Calculated properties

| Crystal | Method | Remark | Result |
|---|---|---|---|
| amorphous Hf0.83Al0.17O1.77N0.09 | r2SCAN+rVV10 | a learned potential made the glass | mean Z*_Al 3.06 e; mean Z*_Hf 4.94 e; mean Z*_N -2.97 e; mean Z*_O -2.45 e |
| amorphous SiO2–ZnO–Y2O3–Na2O (64.8 mol% SiO2, 25.3 mol% ZnO, 6 mol% Y2O3, 3.8 mol% Na2O) | r2SCAN+rVV10 | a learned potential made the glass; this method failed its lab check; its conductivities tend to be low | AF thermal conductivity at 300 K 0.673 W m⁻¹ K⁻¹; thermal diffusivity κ/(ρc) at 300 K 0.338 mm²/s |